Computed values

Within DFT-r2SCAN, the (010) surface of In3AsS3 [Cm] (10.1 Å film) is found to have an E$_{surf}$ of 0.44 J/m2. the (10$\bar{1}$0) rhombohedral Ba2 F1 N1 surface [R$\bar{3}$m] (10.2 Å thick layer) was studied in PBEsol+D3(BJ) (remark: doubtful: it includes the strain energy of another functional's geometry), where its E$_{surf}$ equals 1.04 J/m2. Within SCAN+rVV10, the (100) surface of HgS [Pmmn] (4.2 Å film) (remark: doubtful: it includes the strain energy of another functional's geometry) is found to have an E$_{surf}$ of 0.22 J/m2. the (110) tetragonal Co2 Mo2 W1 surface [I4mm] (4.4 Å thick layer) was studied in EAM (force field), where its E$_{surf}$ equals 2.14 J/m2. the (010) monoclinic Al1 Ba2 P1 Si1 surface [P2$_1$/m] (17.3 Å thick layer) was studied in r²SCAN+D3(BJ), where its E$_{surf}$ equals 0.86 J/m2. the (110) cubic Co1 Ru1 Sc2 surface [Fm$\bar{3}$m] (11.0 Å thick layer) was studied in WC (remark: doubtful: it includes the strain energy of another functional's geometry), where its E$_{surf}$ equals 2.08 J/m2. the (11$\bar{2}$0) trigonal In2 La2 Ni1 Pt3 surface [P3m1] (6.9 Å thick layer) was studied in optB88-vdW (remark: doubtful: it includes the strain energy of another functional's geometry), where its E$_{surf}$ equals 1.25 J/m2. The (0001) surface of ZrTi2Ni9 [R-3m] (6.2 Å film) was studied in DFT-PBEsol, where its E$_{surf}$ equals 2.56 J/m2.